DFT results

| Compound | Method | Shortest distance to an Ir atom at the most stable adsorption site [Å] | Vertical distance above the outermost atom of the clean surface, at the minimum-energy site [Å] | Bader charge q in the most favorable site [e] | Magnitude of the adatom's Hirshfeld magnetic moment (spin only) at the lowest-energy site [Bohr magnetons] | hcp-hollow energy minus fcc-hollow energy [eV] |
|---|---|---|---|---|---|---|
| single tungsten adatom on iridium (111) subjected to 3% in-plane biaxial compression | r²SCAN+rVV10 | 2.34 | 1.87 | 0.85 | 0.00 | -0.101 |